{"formula": "tetragonal SnSi5", "sg": "#119", "xc": "PET-OMAD-S (machine-learned potential)", "second-order elastic constant C44 [GPa]": 45.72, "ν_VRH": 0.287, "empirical-model Hv [GPa]": 5.727, "longitudinal wave velocity of the polycrystalline aggregate [km/s]": 6.257, "vt (polycrystal) [km/s]": 3.419, "Debye temperature from elastic constants [K]": 404.5}
{"formula": "tetragonal Ti2ZnSn", "sg": "#119", "xc": "PET-OMat-S (machine-learned potential)", "second-order elastic constant C44 [GPa]": 36.82, "ν_VRH": 0.327}
{"formula": "tetragonal AgIn4AlTe8", "sg": "#111", "xc": "PET-OMAD-S (machine-learned potential)", "second-order elastic constant C44 [GPa]": 21.45, "ν_VRH": 0.265, "longitudinal wave velocity of the polycrystalline aggregate [km/s]": 2.842, "vt (polycrystal) [km/s]": 1.608, "Debye temperature from elastic constants [K]": 165.3}
{"formula": "BaMg2InGa", "sg": "I4mm", "xc": "PET-MAD-S 1.6 (machine-learned potential)", "second-order elastic constant C44 [GPa]": 30.63, "ν_VRH": 0.248, "longitudinal wave velocity of the polycrystalline aggregate [km/s]": 3.802, "vt (polycrystal) [km/s]": 2.200, "Debye temperature from elastic constants [K]": 239.9}
{"formula": "tetragonal CsAgI2", "sg": "#129", "xc": "PET-MAD-S 1.6 (machine-learned potential)", "second-order elastic constant C44 [GPa]": 2.26, "ν_VRH": 0.340}
{"formula": "Tl2ZnF4", "sg": "I4/mmm", "xc": "PBEsol", "second-order elastic constant C44 [GPa]": -1.17}
{"formula": "cubic CaAl2La", "sg": "#225", "xc": "HSE06", "second-order elastic constant C44 [GPa]": 54.40, "ν_VRH": 0.214, "longitudinal wave velocity of the polycrystalline aggregate [km/s]": 4.955, "vt (polycrystal) [km/s]": 2.988, "Debye temperature from elastic constants [K]": 330.0}
{"formula": "cubic SrAg2Y", "sg": "#225", "xc": "HSE06", "second-order elastic constant C44 [GPa]": 19.11, "ν_VRH": 0.307, "longitudinal wave velocity of the polycrystalline aggregate [km/s]": 3.403, "vt (polycrystal) [km/s]": 1.796, "Debye temperature from elastic constants [K]": 199.6}
{"formula": "rhombohedral ordered Cd0.75Zn0.25Se0.5Te0.5", "sg": "#160", "xc": "PET-OMat-S (machine-learned potential)", "second-order elastic constant C44 [GPa]": 13.39, "ν_VRH": 0.331, "longitudinal wave velocity of the polycrystalline aggregate [km/s]": 3.362, "vt (polycrystal) [km/s]": 1.692, "Debye temperature from elastic constants [K]": 179.1}
{"formula": "tetragonal ordered Hf0.5Zr0.5Cu", "sg": "#99", "xc": "PET-OMAD-S (machine-learned potential)", "second-order elastic constant C44 [GPa]": 67.29, "ν_VRH": 0.319, "longitudinal wave velocity of the polycrystalline aggregate [km/s]": 4.326, "vt (polycrystal) [km/s]": 2.232, "Debye temperature from elastic constants [K]": 291.7}
{"formula": "rhombohedral ordered Sc0.4In0.4Al0.2N", "sg": "#166", "xc": "PET-OMat-S+D3(BJ) (machine-learned potential)", "second-order elastic constant C44 [GPa]": 103.1, "ν_VRH": 0.255, "longitudinal wave velocity of the polycrystalline aggregate [km/s]": 7.570, "vt (polycrystal) [km/s]": 4.342, "Debye temperature from elastic constants [K]": 641.4}
{"formula": "TiWInC", "sg": "P63mc", "xc": "PET-OMat-S (machine-learned potential)", "second-order elastic constant C44 [GPa]": 104.9, "ν_VRH": 0.248, "longitudinal wave velocity of the polycrystalline aggregate [km/s]": 5.246, "vt (polycrystal) [km/s]": 3.036, "Debye temperature from elastic constants [K]": 409.0}